GLLB-SC predicts that AlGa7Se6Te2 (P3m1, No. 156) (+1% uniaxial strain parallel to [1-100]) has a calculated direct band gap of 1.433 eV.

AM05 gives 3C-silicon carbide (F-43m, No. 216) (biaxially strained by +1% in the (111) plane) a calculated direct band gap of 4.357 eV. In experiments on unstrained SiC (cubic, F-43m), the smallest direct gap is 6.0 eV (300 K).

PBE0 gives Br2GeSeSr4 (P2/m, No. 10) a calculated direct band gap of 1.129 eV and a median energy of optical transitions of 4.729 eV.

rMGGAC gives CH6F6N3As (R-3m) (at 6 GPa) a calculated direct band gap of 4.173 eV.